First-principles data

When Ta3V2C5 (space group I4/mmm) is calculated with PET-OMAD-S (machine-learned potential) (remark: without LO-TO splitting), the highest optical phonon frequency at Γ is 780 cm⁻¹.
We ran DFT (PBEsol) on Ir$_2$PtNiAl$_4$ (space group P4mm, tetragonal) and found that its softest optical mode frequency at q = 0 (negative if unstable) is 62.41 cm⁻¹.
When Hf3S2Se2Te2 (space group C2) is calculated with PET-MAD-S 1.6+D3(BJ) (machine-learned potential), the G$_H$ is 22.46 GPa, the Young's modulus (Voigt–Reuss–Hill average) is 54.03 GPa and the ν$_H$ is 0.203.
When the (010) surface of Pt5NiGe3 (space group Amm2) (5.8 Å film) is calculated with r2SCAN meta-GGA, the average nearest-neighbour interatomic distance is 2.471 Å, the film thickness (nucleus to nucleus) is 3.742 Å and the minimum nearest-neighbour distance is 2.466 Å.
When Cs$_2$ThCl$_6$(111) surface (space group Fm$\bar{3}$m, cubic) (6.2 Å thick film) is calculated with r2SCAN meta-GGA, the electron affinity (EA) is 2.0 eV.
When the point defect Ga$_\text{Al}$ in Ba$_2$Pd$_6$AlAs (space group R$\bar{3}$m, rhombohedral) (1/4 substitution) is calculated with r2SCAN meta-GGA, the electronic DOS in a window of about ±0.4 eV centered on the Fermi energy is 0.351 states/eV per atom.
We ran r2SCAN meta-GGA on Sn substituting for Hg in CdHgZnS3 (space group P21) (1 in 6) and found that its a-axis length is 7.063 Å, its cell parameter along the b axis is 6.636 Å, its cell parameter along the c axis is 7.035 Å, its average distance from the dopant site to its 4 nearest neighbors is 2.755 Å and its relative change in volume per atom is 1.373 %.
We ran DFT (PBEsol) on Gd3SnO (space group C222) and found that its electronic DOS in a window of about ±0.4 eV centered on the Fermi energy is 1.366 states/eV per atom and its highest spin magnetic moment among all atomic sites is 6.910 μB.
When Hf$_4$PtAu$_7$Al$_4$ (space group Imm2, orthorhombic) (closely spaced impurity pair) is calculated with HSE06 hybrid DFT, the electronic DOS in a window of about ±0.4 eV centered on the Fermi energy is 0.223 states/eV per atom.
We ran DFT (PBEsol) on the neutral point defect Vac$_\text{As}$ in Bi$_3$AsS$_3$ (space group P2$_1$/m, monoclinic) (28-atom supercell, elemental reference states) and found that its E$_{form}$ is 1.3 eV.
When Ir substituting for Ta (3-fold site) in Ba5Ta4O15 (space group P-3m1) (1 in 4) is calculated with r²SCAN+rVV10, the total spin moment per cell is 2 μB.
When a neutral Ti interstitial in Ba2ZrTiO6 (space group Fm-3m) (40-atom cell, from the pure elements) is calculated with r2SCAN meta-GGA, the E$_{form}$ is 4.9 eV.